DFT results

formula; symmetry; method; mean Bader basin volume (Ta) [Å³]; mean Bader basin volume (Sn) [Å³]; mean Bader basin volume (Si) [Å³]
Ta5Sn2Si; I4/mcm; r²SCAN; 16.7; 21.4; 16.3